Calculated properties

compound, space group, system, functional, result
Cu2Al3, P-3m1, "free-standing 1.06 nm diameter [2-1-10] nanowire, 25 atoms per repeat, as Al15Cu10", DFT-r2SCAN, N_broken/N_bulk for bonds no longer than 3 Å in the ideal cut 22 %; share of atoms with fewer nearest neighbours than in the bulk (ideal cut) 68 %
hexagonal vanadium disilicide, P6222, "free-standing [0001] nanowire (d = 0.61 nm), 15 atoms per unit cell, composition V5Si10", DFT-r2SCAN, N_broken/N_bulk for bonds no longer than 2.99 Å in the ideal cut 41 %; share of atoms with fewer nearest neighbours than in the bulk (ideal cut) 93 %